First-principles data

PrAgAl₂ (R-3m) | r2SCAN meta-GGA | colour parameter L* 79 | redness (a*) -1 | b* -1 | CIELAB chroma C* 2
EuVF₆ (R-3) | r2SCAN+U | colour parameter L* 25 | redness (a*) 0.00 | b* -2 | CIELAB chroma C* 2
TiNbB₄ (Immm) | r2SCAN meta-GGA | colour parameter L* 77 | redness (a*) 5 | b* 5 | CIELAB chroma C* 7
Ti₂SbS (R3m) | r2SCAN meta-GGA | colour parameter L* 77 | redness (a*) 2 | b* 1 | CIELAB chroma C* 2